Calculated properties

monoclinic W3Ti [#12] / DFT-r2SCAN / unit-cell edge length a: 9.532 angstrom / lattice constant b: 4.468 angstrom / c: 6.346 angstrom / mass density: 15.63 g/cm³ / mean NN distance: 2.714 angstrom / β angle of the conventional unit cell: 109.5 degrees
tetragonal CoFeCaP2(100) surface [#119], 7.6 Å thick film / DFT-PBE (remark: doubtful) / average DOS within approximately ±0.2 eV of the Fermi level: 0.955 states/eV per atom
hexagonal Ag3Zn [#194], Cu-on-Zn substitution (Cu_Zn), 25% Cu doping / LDA (VWN) / average DOS within approximately ±0.4 eV of the Fermi level: 0.293 states/eV per atom
cubic CdMg3F8 [#221] / DFT-PBEsol / mass density: 4.312 g/cm³ / mean NN distance: 2.177 angstrom / unit-cell edge length a: 5.064 angstrom / mean interatomic distance between cadmium and its 8 nearest neighbouring atoms: 2.272 angstrom / mean interatomic distance between magnesium and its 8 nearest neighbouring atoms: 2.168 angstrom
stage-1 LiC6, Cu-on-Li substitution (Cu_Li), (0001)-oriented, in-plane biaxial strain of -3%, 1 of 6 sites doped / DFT-PBE (remark: doubtful: it includes the strain energy of another functional's geometry) / substitutional energy: 2.5 eV
tetragonal MoW3O12 [#75], N-on-O substitution (N_O) (site 4 of 6), 4.17% N doping / DFT-r2SCAN / total magnetic moment per cell: 1 μB / largest atomic spin magnetic moment: 0.519 μB
2H-SiC(10-10) surface [#186], H-terminated 8.0 Å slab / DFT-PBEsol / computed energy gap: 2.8 eV; vs experiment: bulk SiC (2H, P63mc): band gap 3.3 eV
BiSbSeTe2, neutral Bi vacancy (V_Bi) in a sheet, 35-site supercell, all Δμ = 0 relative to the elemental phases / SCAN (remark: doubtful: it includes the strain energy of another functional's geometry) / E_f: 2.7 eV